Computed values

With DFT (r2SCAN), we obtain for Nb₈InC₄ (C2/m, monoclinic) an electrical resistivity at 300 K of 67.8 μΩ cm.
With DFT (r2SCAN), we obtain for La₄Ge₂Bi (I4̄2d, tetragonal) a modulus of rigidity of 26 GPa and a Young's modulus of 66 GPa.
With DFT (r2SCAN), we obtain for Gd₃ZnAlS₇ (P6₃, hexagonal) (remark: without scattering by spins) a lattice thermal conductivity along the a axis at 300 K from the Boltzmann transport equation with r2SCAN of 1.16 W/mK, a lattice contribution to the thermal conductivity along b at 300 K (Boltzmann transport, r2SCAN meta-GGA) of 1.16 W/mK, a c-axis lattice thermal conductivity at 300 K from the Boltzmann transport equation with r2SCAN of 2.07 W/mK, an average lattice thermal conductivity κL at 300 K without isotope scattering (Boltzmann transport equation, r2SCAN) of 1.49 W/mK and a phonon thermal conductivity κph in the direction where it is highest, from the Boltzmann equation with r2SCAN at 300 K of 2.07 W/mK.
With r2SCAN+rVV10, we obtain for La₄ZnTe₃ (Pm3̄m, cubic) an atomic volume of 33.1 A^3/atom.
With r2SCAN+U, we obtain for Ag₃FeV₂O₈ (C2/c, monoclinic) a modulus of rigidity of 22 GPa and a Young's modulus of 61 GPa.
With r2SCAN, from the Fermi surface, we obtain for VCo2Ni (R-3m) an average Drude plasma frequency of 2.64 eV.
Calculations on Ho₅NiPb₃ (P6₃/mcm, hexagonal) with DFT (r2SCAN) yield a crystallographic density Dx of 10.57 g/cm3, an energy relative to the most stable decomposition products of 13 meV atom⁻¹ and a DOS(EF) of 0.73 per eV per atom.
Calculations on ordered Mg₀.₅Hg₀.₅Ag (I4̄m2, tetragonal) with phonons alone in r2SCAN, at 300 K yield an electron mean free path λ at 300 K (r2SCAN) of 18.5 nm.